{"compound": "B₃N₂P", "space_group": "Cm, monoclinic", "system": "+2.4% [010] uniaxial strain, lateral dimensions fixed", "method": "PBEsol", "m_e* [m_e]": 0.48}
{"compound": "platinum disulfide", "system": "two-dimensional structure, biaxial strain ε_∥ = +1%", "method": "PBEsol", "remark": "doubtful: the k-points may have missed a band edge, or a crossing of bands", "m_e* [m_e]": 0.36}
{"compound": "GeO₆Si₂", "space_group": "C2, monoclinic", "method": "PBE", "m_e* [m_e]": 0.55}
{"compound": "Na2TaNbO6", "space_group": "Pmm2", "method": "SCAN", "remark": "doubtful", "m_e* [m_e]": 0.44}
{"compound": "ordered Na₁.₅Li₀.₅O", "space_group": "Pn3̄m, cubic", "method": "r²SCAN", "m_e* [m_e]": 0.41}
{"compound": "ordered PbZr₀.₅Ti₀.₅O₃", "space_group": "Pmm2, orthorhombic", "system": "+1.5% [100] uniaxial strain, lateral dimensions fixed", "method": "PBEsol", "remark": "doubtful", "m_e* [m_e]": 1.01}
{"compound": "ordered Hf₀.₅Zr₀.₂₅Ti₀.₂₅O₂", "space_group": "C222, orthorhombic", "system": "(001) plane strained biaxially by +1.5%", "method": "PBE", "m_e* [m_e]": 0.93}
{"compound": "zinc blende aluminum arsenide", "method": "RPBE", "m_e* [m_e]": 0.33, "experiment": "electron mass = 0.71 m_e (density-of-states, X minimum)"}
{"compound": "MgZn2O3", "space_group": "Cm", "method": "revPBE", "m_e* [m_e]": 0.23}
{"compound": "In5GaSe6", "system": "sheet, -0.75% biaxial strain in its plane", "method": "r²SCAN", "m_e* [m_e]": 0.20}
{"compound": "AgAlCl₆K₂", "space_group": "Fm3̄m, cubic", "system": "under biaxial strain of +1.6% in the (001) plane, other dimensions fixed", "method": "PBE", "m_e* [m_e]": 0.32}
{"compound": "ordered Ga₀.₈Al₀.₂P", "space_group": "R3m, rhombohedral", "method": "r²SCAN", "m_e* [m_e]": 0.35}
{"compound": "zinc silicon nitride", "space_group": "P3m1, trigonal", "method": "PBE+D3(BJ)", "m_e* [m_e]": 0.23}
{"compound": "Ba₂MoO₆Zn", "space_group": "Fm3̄m, cubic", "method": "PBEsol", "m_e* [m_e]": 1.41}
{"compound": "Cd3SSe2", "space_group": "R3", "system": "+3% biaxial strain in the (0001) plane", "method": "PBE+D3(BJ)", "m_e* [m_e]": 0.07}
{"compound": "ordered SnGe₀.₅Si₁.₅N₄", "space_group": "C2, monoclinic", "system": "(001) plane strained biaxially by +1.6%", "method": "PBE", "m_e* [m_e]": 0.26}
{"compound": "antimony triiodide", "space_group": "P6₃, hexagonal", "system": "ε_[112̄0] = -1.2%, uniaxial", "method": "GLLB-SC", "m_e* [m_e]": 0.49}
{"compound": "Pb₄S₄SeZn", "space_group": "Cm, monoclinic", "method": "PBE", "remark": "doubtful", "m_e* [m_e]": 0.35}
{"compound": "ordered Zn₀.₅Cd₀.₅SnO₂", "space_group": "P4mm, tetragonal", "method": "PBEsol", "m_e* [m_e]": 0.24}
{"compound": "ordered In₀.₇₅Ga₀.₂₅Se₀.₅S₀.₅", "space_group": "R3m, rhombohedral", "system": "under biaxial strain of +3% in the (0001) plane, other dimensions fixed", "method": "PBE+D3(BJ)", "m_e* [m_e]": 0.22}
{"compound": "ordered GeS₀.₂Se₀.₄Te₀.₄", "space_group": "Cm, monoclinic", "method": "PBEsol", "remark": "doubtful: the gap is so narrow that the bands may be inverted", "m_e* [m_e]": 0.12}
{"compound": "K₄P₂Zn", "space_group": "R3̄m, rhombohedral", "method": "SCAN", "m_e* [m_e]": 0.29}
{"compound": "SiO2", "space_group": "P6222", "system": "-0.75% biaxial strain in the (10-10) plane", "method": "PBEsol", "m_e* [m_e]": 0.53, "experiment": "SiO2 (amorphous): electron mass = 0.5 m_e (film, tunnelling effective mass, thermally grown thin oxide, Fowler-Nordheim tunnelling)"}
{"compound": "corundum-type indium oxide", "method": "MS2", "m_e* [m_e]": 0.16, "experiment": "In2O3 (cubic, Ia-3): electron mass = 0.3 m_e"}